At the PBEsol+DMFT level, NiTeMoO6 (P21212) (remark: not the ground state) shows a highest long-lived on-site d-electron moment in the paramagnetic (PM) phase of 1.872 Bohr magnetons and a largest equal-time local magnetic moment of any d shell of 1.908 Bohr magnetons. According to PBEsol+DMFT, Co3P4 (#71) has a highest long-lived on-site d-electron moment in the paramagnetic (PM) phase of 0.157 Bohr magnetons, a largest equal-time local magnetic moment of any d shell of 1.378 Bohr magnetons and an effective mass enhancement of 1.285.